{"compound": "MnRh₄Zn₂Sn", "space_group": "P4/mmm, #123", "method": "r²SCAN", "Mn 3d PDOS at EF (states/eV/Mn atom)": 0.35, "Rh 4d PDOS at EF (states/eV/Rh atom)": 0.66, "Zn 3d PDOS at EF (states/eV/Zn atom)": 0.010, "Sn 5s PDOS at EF (states/eV/Sn atom)": 0.033, "Sn 5p PDOS at EF (states/eV/Sn atom)": 0.14}